Computed values

Within DFT (r2SCAN), RbTc$_4$O$_8$ (I4/m) is found to have a magnetic moment per atom of 0.00 Bohr magnetons per atom.

cuprous azide (I4$_1$/amd) was studied in r²SCAN+rVV10, where its magnetic moment per atom equals 0.00 Bohr magnetons per atom.

Within DFT (r2SCAN), TaFe$_4$Si (Cmc2$_1$) is found to have a magnetic moment per atom of 1.45 Bohr magnetons per atom.

BiNbSb$_2$Te$_6$ (P$\bar{1}$) was studied in r²SCAN+rVV10, where its magnetic moment per atom equals 0.00 Bohr magnetons per atom.

CaCo$_2$P$_2$ (I4/mmm) was studied in DFT (r2SCAN), where its magnetic moment per atom equals 0.28 Bohr magnetons per atom.

Hf2NbFe (Amm2) was studied in DFT (r2SCAN), where its magnetic moment per atom equals 0.00 Bohr magnetons per atom.

Zn$_3$MoO$_5$ (Pca2$_1$) was studied in DFT (r2SCAN), where its magnetic moment per atom equals 0.00 Bohr magnetons per atom.

Zr$_2$AuIn$_2$ (I4$_1$/amd) was studied in DFT (r2SCAN), where its magnetic moment per atom equals 0.00 Bohr magnetons per atom.

SrFeSi$_2$O$_6$ (C2/c) was studied in r²SCAN+U, where its magnetic moment per atom equals 0.00 Bohr magnetons per atom.

Within DFT (r2SCAN), Mg$_5$VO$_6$ (P$\bar{3}$m1) is found to have a magnetic moment per atom of 0.00 Bohr magnetons per atom.

Within DFT (r2SCAN), Nb3N (P-6m2) is found to have a magnetic moment per atom of 0.00 Bohr magnetons per atom.

CaCoCrVSe$_6$ (C2/m) was studied in DFT (r2SCAN) (remark: the magnetic order is undecided), where its magnetic moment per atom equals 0.42 Bohr magnetons per atom.

InSbO$_3$ (R$\bar{3}$) was studied in r²SCAN+rVV10, where its magnetic moment per atom equals 0.00 Bohr magnetons per atom.

CuRu2OI6 (P2/m) was studied in r²SCAN+rVV10 (remark: the magnetic order is undecided), where its magnetic moment per atom equals 0.01 Bohr magnetons per atom.

Within DFT (r2SCAN), In$_2$HfO$_5$ (P1) is found to have a magnetic moment per atom of 0.00 Bohr magnetons per atom.

Within r²SCAN+U+rVV10, Fe8O9(OH)6 (C2/m) is found to have a magnetic moment per atom of 0.00 Bohr magnetons per atom.